DFT (r2SCAN) run on HoIrSi (Pnma) finished: ρ_calc = 12.11 g/cm3, E_compound − E_competing phases = -31 meV per atom, density of states at the Fermi level = 0.33 per eV per atom
DFT (r2SCAN) run on V2Mo2O11 (C2/m) finished: ρ_calc = 3.85 g/cm3, E_compound − E_competing phases = 28 meV per atom, cohesion energy = 5.69 eV/atom
r2SCAN+rVV10 run on Sc3S4 (R-3m) finished: ρ_calc = 3.08 g/cm3, cohesion energy = 5.69 eV/atom, density of states at the Fermi level = 0.265 per eV per atom
DFT (r2SCAN) run on Ce4PdO9 (Fmmm) finished: ρ_calc = 7.23 g/cm3, E_compound − E_competing phases = 35 meV per atom, cohesion energy = 6.49 eV/atom
DFT (r2SCAN) run on Ni5As3 (C2/c) finished: ρ_calc = 8.14 g/cm3, E_compound − E_competing phases = 86 meV per atom, cohesion energy = 4.18 eV/atom, density of states at the Fermi level = 0.46 per eV per atom
DFT (r2SCAN) run on SrLaCuS3 (Pnma) finished: ρ_calc = 4.79 g/cm3, E_compound − E_competing phases = 14 meV per atom, cohesion energy = 5.05 eV/atom
DFT (r2SCAN) run on La2MgGe2 (P4/mbm) finished: ρ_calc = 5.69 g/cm3, E_compound − E_competing phases = -22 meV per atom, cohesion energy = 4.32 eV/atom, density of states at the Fermi level = 0.34 per eV per atom
DFT (r2SCAN) run on NiP (nickel monophosphide) (Pbca) finished: ρ_calc = 5.96 g/cm3, E_compound − E_competing phases = 17 meV per atom, cohesion energy = 4.49 eV/atom, density of states at the Fermi level = 0.29 per eV per atom
DFT (r2SCAN) run on L12 HfAl3 (Pm-3m) finished: ρ_calc = 6.43 g/cm3, cohesion energy = 4.69 eV/atom, density of states at the Fermi level = 0.41 per eV per atom; vs measured: HfAl3 (I4/mmm): density = 6.31 g/cm³ (X-ray)
DFT (r2SCAN) run on MnCo3B4 (Pm) finished: ρ_calc = 7.30 g/cm3, E_compound − E_competing phases = 56 meV per atom, cohesion energy = 5.55 eV/atom, density of states at the Fermi level = 0.44 per eV per atom
DFT (r2SCAN) run on Sr2PaN3 (Fddd) finished: ρ_calc = 7.17 g/cm3, E_compound − E_competing phases = -112 meV per atom, cohesion energy = 5.54 eV/atom
r2SCAN+rVV10 run on Rb4SnGeSi2 (I-4) finished: ρ_calc = 3.50 g/cm3, E_compound − E_competing phases = 12 meV per atom, cohesion energy = 2.78 eV/atom
DFT (r2SCAN) run on Ni8Cu3Ga4Sn2Ge2 (P1) finished: ρ_calc = 8.39 g/cm3, E_compound − E_competing phases = 41 meV per atom, cohesion energy = 4.15 eV/atom, density of states at the Fermi level = 0.49 per eV per atom
r2SCAN+rVV10 run on Pb4BiMn5Te10 (C2/m) finished: ρ_calc = 7.44 g/cm3, E_compound − E_competing phases = 84 meV per atom, cohesion energy = 3.28 eV/atom, density of states at the Fermi level = 0.28 per eV per atom
DFT (r2SCAN) run on Mn4Al4Ge (P4/nmm) finished: ρ_calc = 5.14 g/cm3, E_compound − E_competing phases = 7 meV per atom, cohesion energy = 3.74 eV/atom, density of states at the Fermi level = 0.28 per eV per atom
DFT (r2SCAN) run on CoTaO4 (I4_1md) finished: ρ_calc = 8.22 g/cm3, E_compound − E_competing phases = 65 meV per atom, cohesion energy = 6.30 eV/atom
DFT (r2SCAN) run on Ag6Re2O8TeSe (P2_1) finished: ρ_calc = 6.33 g/cm3, E_compound − E_competing phases = 49 meV per atom, cohesion energy = 4.23 eV/atom
DFT (r2SCAN) run on LiZnInS3 (R3m) finished: ρ_calc = 4.08 g/cm3, cohesion energy = 3.41 eV/atom
r2SCAN+rVV10 run on Sn2W8Se13S16 (P-1) finished: ρ_calc = 6.19 g/cm3, E_compound − E_competing phases = 42 meV per atom, cohesion energy = 4.65 eV/atom
DFT (r2SCAN) run on ScZrCo2Si2 (Pmn2_1) finished: ρ_calc = 5.83 g/cm3, E_compound − E_competing phases = -6 meV per atom, cohesion energy = 5.56 eV/atom, density of states at the Fermi level = 0.23 per eV per atom
DFT (r2SCAN) run on Sr3La4Ge13 (Cmcm) finished: ρ_calc = 5.85 g/cm3, E_compound − E_competing phases = 40 meV per atom, cohesion energy = 4.25 eV/atom, density of states at the Fermi level = 0.41 per eV per atom
r2SCAN+D4 run on (As4S6)(S8)3 (P1) finished: ρ_calc = 2.19 g/cm3, E_compound − E_competing phases = 34 meV per atom
r2SCAN+rVV10 run on Hg6Al(BF4)As2Te2F4 (P3m1) finished: ρ_calc = 6.94 g/cm3, E_compound − E_competing phases = 41 meV per atom, cohesion energy = 3.36 eV/atom
DFT (r2SCAN) run on CsCdAl2As3 (P4_2/mmc) finished: ρ_calc = 4.59 g/cm3, cohesion energy = 3.06 eV/atom
DFT (r2SCAN) run on NaCoP (P4/nmm) finished: ρ_calc = 3.97 g/cm3, E_compound − E_competing phases = -1 meV per atom, cohesion energy = 3.56 eV/atom, density of states at the Fermi level = 0.42 per eV per atom
DFT (r2SCAN) run on Sr2Nb6OF16 (I4/m) finished: ρ_calc = 4.75 g/cm3, E_compound − E_competing phases = 93 meV per atom, cohesion energy = 5.50 eV/atom
r2SCAN+rVV10 run on CsAsS3 (C2/m) finished: ρ_calc = 3.26 g/cm3, E_compound − E_competing phases = 7 meV per atom, cohesion energy = 3.26 eV/atom
DFT (r2SCAN) run on calcite-type AlBO3 (R-3c) finished: ρ_calc = 3.60 g/cm3, E_compound − E_competing phases = 1 meV per atom, cohesion energy = 6.62 eV/atom
DFT (r2SCAN) run on SrPbGaTaO6 (R3) finished: ρ_calc = 8.60 g/cm3, E_compound − E_competing phases = 24 meV per atom, cohesion energy = 5.83 eV/atom
DFT (r2SCAN) run on Ag2AlTe3 (Cc) finished: ρ_calc = 5.61 g/cm3, E_compound − E_competing phases = 50 meV per atom, cohesion energy = 2.96 eV/atom, density of states at the Fermi level = 0.55 per eV per atom
DFT (r2SCAN) run on Na2Ba2(O2)3 (C2/m) finished: ρ_calc = 4.53 g/cm3, E_compound − E_competing phases = 14 meV per atom, cohesion energy = 4.04 eV/atom
DFT (r2SCAN) run on Co4AlN5 (I-4) finished: ρ_calc = 5.55 g/cm3, E_compound − E_competing phases = 227 meV per atom, cohesion energy = 4.75 eV/atom, density of states at the Fermi level = 0.47 per eV per atom